First-principles data

Within GGA-PBEsol, orthorhombic SrPdH4 (No. 71) is found to have a volume of 11.8 Å³/atom.